First-principles data

## lutetium borate (space group Pmmn)
HSE06 results
calculated band gap: 5.68 eV

## L12 NbRh3, (110) in-plane biaxial strain of -3%
HSE06 results
calculated band gap: 0.00 eV

## ZrRh5 (space group P2/m)
TM results
calculated band gap: 0.00 eV

## 2H-tungsten diselenide
r2SCAN+D3(BJ) results
calculated band gap: 1.12 eV
measured: band gap 1.2 eV (n-type)